Computed values

Crystal & Space group & Case & Method & Remark & Result \\
\hline
ordered ZrIn0.5Al0.5 & Pmmm, orthorhombic & - & PBEsol+SOC & - & density of states within about 0.2 eV of the Fermi level 0.761 states/eV per atom; mean Fermi velocity 3.932 10⁵ m/s \\
Zr5Te6 & P-3m1, trigonal & substitutional iron on the zirconium site (site 1 of 4), 1 out of 15 & r²SCAN & - & lattice constant a 11.98 Å; lattice constant c 7.008 Å; mean distance from the doped site to its 6 nearest neighbours 2.849 Å; change in volume per atom 0.966 % \\
Ta5TiC5Si & Cm & - & r²SCAN & - & density of states within about 0.4 eV of the Fermi level 0.316 states/eV per atom \\
LaNiAgSi2 & P4/nmm & (100) surface, 6.3 Å film & HISS & doubtful: it includes the strain energy of another functional's geometry & surface energy 1.54 J/m² \\
anti-ThCr2Si2-type BiLa2O2 & - & substitutional ruthenium on the bismuth site, 1 out of 5 & HSE06 & doubtful: it includes the strain energy of another functional's geometry & substitution energy 3.74 eV \\
H2VO3 & C2/c, monoclinic & - & r2SCAN+D3(BJ) & - & largest spin moment on one atom 0.802 μB \\
Mo3Ti2S10 & Cm, monoclinic & - & rev-vdW-DF2 & - & density of states within about 0.4 eV of the Fermi level 0.340 states/eV per atom \\
MgCa2Se3(100) & Immm, orthorhombic & 8.1 Å slab & r2SCAN+D3(BJ)-ATM & - & calculated smallest direct gap 1.938 eV \\
La6NSe3S2 & C2/m & neutral S interstitial, 36-atom cell & r²SCAN & - & largest shift of a host atom 2.499 Å \\
Mo3TiS6Se2 & Pmm2, orthorhombic & neutral selenium monovacancy, periodic cell with 48 atoms & HSE06+D3(BJ) & - & density of states within about 0.4 eV of the Fermi level 0.217 states/eV per atom \\
MnFeGe & Pmmn & (010) surface, 9.4 Å film & HSE06 & - & work function 4.44 eV \\
Zn5AuCa6 & C2/m, monoclinic & substitutional indium on the zinc site (next to 8 Ca), 1 out of 15 & SG4 & - & density of states within about 0.4 eV of the Fermi level 0.626 states/eV per atom \\